NH2/NH-terminated β-Si3N4(0001) (6.0 NH2/nm², 6.0 NH/nm²), etch step (*N)2(*NH)SiF + HF(g) + H2O(g) → (*N)2SiF2···*NH2 + H2O(g) (HF adding across the Si-N back bond (to *NH), with H2O as the proton's relay; biaxially strained by -2%), lateral cell size: 1.44 nm² / r2SCAN+rVV10 / vibrational zero-point term in the energy of co-adsorption of both unreacted molecules 0.19 eV